Computed values

compound  functional  remark  result
Ti3InN(110)/Mo3B2(201) stack  r2SCAN+rVV10  -  work of separation 4.73 J/m²; shortest distance across 2.23 Å; contact potential -1.28 eV
GdGaO3(001)/Rb2PtS2(001) stack  r2SCAN+rVV10  -  work of separation 0.369 J/m²; shortest distance across 2.87 Å; interface dipole 0.808 eV
Cu(100)/Y3TaO7(010) stack  r2SCAN+rVV10  this method failed a lab check: work of separation  work of separation 0.968 J/m²
BeAl2O4(101)/Sr2Sn(100) stack  r2SCAN+rVV10  -  work of separation 1.83 J/m²; shortest distance across 2.33 Å; interface dipole 0.377 eV
Fm-3m NdTe(100) on Fm-3m NbN(100)  r2SCAN+rVV10  -  work of separation 1.13 J/m²; shortest distance across 2.44 Å; contact potential 0.194 eV
YGa2(10-11)/Zr(0001) stack  r2SCAN+rVV10  -  work of separation 2.85 J/m²; shortest distance across 2.80 Å; contact potential -0.260 eV
AlP(100)/SrBi2Ta2O9(100) stack  r2SCAN+rVV10  -  work of separation 2.95 J/m²; shortest distance across 1.75 Å; interface dipole 0.857 eV
P63/m Nb3Se4(10-10) on R-3m PtTe(0001)  r2SCAN+rVV10  -  work of separation 1.02 J/m²; shortest distance across 2.87 Å; contact potential -1.18 eV
CsBr(110)/rhombohedral GeTe(11-20) stack  r2SCAN+rVV10  -  work of separation 0.343 J/m²; shortest distance across 3.27 Å; interface dipole -1.01 eV
Bi2Se3(0001)/BaGeO3(001) stack  r2SCAN+rVV10  -  work of separation 0.278 J/m²; shortest distance across 2.95 Å; interface dipole 0.398 eV
Na2HgO2(001)/MgF2(100) stack  r2SCAN+rVV10  -  work of separation 0.215 J/m²; shortest distance across 2.33 Å; interface dipole -0.237 eV
SrAg5(10-10)/CaMg2N2(0001) stack  r2SCAN+rVV10  this method failed a lab check: work of separation  work of separation 0.982 J/m²
LaTaO4(100)/Si3Ge(112) [diamond structure (110)] stack  r2SCAN+rVV10  -  work of separation 1.31 J/m²; shortest distance across 1.75 Å; interface dipole -2.89 eV
Sn(110)/Pd(111) stack  r2SCAN+rVV10  -  work of separation 3.13 J/m²; shortest distance across 2.52 Å; contact potential -0.797 eV
VIr3(100)/HfC(100) stack  r2SCAN+rVV10  -  work of separation 3.72 J/m²; shortest distance across 2.08 Å; contact potential 1.31 eV
MgAl2C2(10-11)/CuGaS2(101) stack  r2SCAN+rVV10  -  work of separation 0.993 J/m²; shortest distance across 1.94 Å; interface dipole -0.793 eV